Calculated properties

With r2SCAN+rVV10, we obtain for Cs3TaSe4 [Pnma] a ρ_calc of 4.79 g/cc, an energy above the lowest-energy combination of other phases of -175 meV per atom and a cohesive energy Ec of 4.09 eV atom⁻¹.

With DFT-r2SCAN, we obtain for intermetallic BaSn3 [P6_3/mmc] a ρ_calc of 6.34 g/cc, an energy above the lowest-energy combination of other phases of 27 meV per atom, a cohesive energy Ec of 3.45 eV atom⁻¹ and a total DOS at the Fermi energy of 0.40 per eV per atom.

Calculations on the terbium palladium phosphide TbPd2P2 [P4/nmm] with DFT-r2SCAN yield a ρ_calc of 8.48 g/cc, an energy above the lowest-energy combination of other phases of 87 meV per atom and a total DOS at the Fermi energy of 0.28 per eV per atom.

With DFT-r2SCAN, we obtain for intermetallic Li2MnSn [F-43m] a ρ_calc of 4.43 g/cc and a cohesive energy Ec of 2.73 eV atom⁻¹.

With DFT-r2SCAN, we obtain for MgIr4Al3 [I4/mmm] a ρ_calc of 13.33 g/cc, an energy above the lowest-energy combination of other phases of -6 meV per atom, a cohesive energy Ec of 6.07 eV atom⁻¹ and a total DOS at the Fermi energy of 0.14 per eV per atom.

With DFT-r2SCAN, we obtain for the potassium molybdenum arsenide K2MoAs2 [R-3] a ρ_calc of 3.87 g/cc, an energy above the lowest-energy combination of other phases of 235 meV per atom, a cohesive energy Ec of 2.90 eV atom⁻¹ and a total DOS at the Fermi energy of 0.65 per eV per atom.

Calculations on intermetallic Li2PdGa2 [I4_1/amd] with DFT-PBE yield a ρ_calc of 5.12 g/cc, an energy above the lowest-energy combination of other phases of 83 meV per atom, a cohesive energy Ec of 2.84 eV atom⁻¹ and a total DOS at the Fermi energy of 0.38 per eV per atom.

With DFT-r2SCAN, we obtain for PdAg5HgIn [P4/mmm] a ρ_calc of 11.18 g/cc, an energy above the lowest-energy combination of other phases of 33 meV per atom, a cohesive energy Ec of 2.77 eV atom⁻¹ and a total DOS at the Fermi energy of 0.30 per eV per atom.

Calculations on CoMnF4 [P4/mmm] with r2SCAN+U yield a ρ_calc of 4.82 g/cc and an energy above the lowest-energy combination of other phases of 39 meV per atom.

With DFT-r2SCAN, we obtain for the lutetium uranium oxide Lu2UO6 [Immm] a ρ_calc of 10.49 g/cc, an energy above the lowest-energy combination of other phases of -51 meV per atom and a cohesive energy Ec of 7.16 eV atom⁻¹.

With r2SCAN+rVV10, we obtain for RbIO2F2 [Pca21] a ρ_calc of 4.35 g/cc, an energy above the lowest-energy combination of other phases of 5 meV per atom and a cohesive energy Ec of 3.22 eV atom⁻¹.

With r2SCAN+rVV10, we obtain for the thorium beryllium silicide ThBeSi [I4_1md] a ρ_calc of 7.82 g/cc, an energy above the lowest-energy combination of other phases of 30 meV per atom, a cohesive energy Ec of 5.68 eV atom⁻¹ and a total DOS at the Fermi energy of 0.07 per eV per atom.

With DFT-PBE, we obtain for Ba2CaAu2 [Immm] a ρ_calc of 6.64 g/cc, an energy above the lowest-energy combination of other phases of 38 meV per atom, a cohesive energy Ec of 2.97 eV atom⁻¹ and a total DOS at the Fermi energy of 0.95 per eV per atom.

With r2SCAN+rVV10, we obtain for chalcopyrite-type CuPN2 a ρ_calc of 5.36 g/cc, an energy above the lowest-energy combination of other phases of -14 meV per atom and a cohesive energy Ec of 4.64 eV atom⁻¹.

With DFT-r2SCAN, we obtain for Sc2CO [R-3m] a ρ_calc of 4.09 g/cc, a cohesive energy Ec of 6.75 eV atom⁻¹ and a total DOS at the Fermi energy of 0.022 per eV per atom.

Calculations on TlAgHfTe3 [P21/m] with DFT-PBEsol yield a ρ_calc of 8.45 g/cc.